DFT results

According to r2SCAN+rVV10, the band of the Si-O stretch of O bonded to Si and Zr (one mode per cell) at the reacting site after the step O-SiMe3* + ZrCp(NMe2)3 → O-Zr(C5H5)(NMe2)2* + SiMe3(NMe2) (earlier: SiMe3(NMe2) binds at O-H and loses NMe2 as HNMe2) on SiO$_{2}$(101) (α-cristobalite, 4.9 single silanols/nm²) (1.6 nm² cell) (remark: such values missed their lab check in r2SCAN+rVV10; the product may have lower forms) has a harmonic vibrational wavenumber ν̃ of 1042 cm⁻¹ and a harmonic band position after H → D exchange of 1040 cm⁻¹.